reaction Ru(CH2CHCHCH2)(PhEt)* + O* → Ru(PhEt)* + CH2CHCHCH2O* on Ru(10-15) precovered with 5.9 O per nm², 1.69 nm² cell, PhEt: ethylbenzene by RPBE//rev-vdW-DF2 (remark: the layer rearranges into a higher form than its reference, and a lower one may exist; the search may have missed a lower arrangement of the layer; only an estimate, as no saddle converged) → Ea relative to separately adsorbed reactants 0.40 eV